LaNiO3 (R-3c), Ge substituting for Ni, 1 in 8
functional: HSE06 hybrid DFT
D(E) averaged from about 0.4 eV below to about 0.4 eV above E$_F$: 0.177 states/eV per atom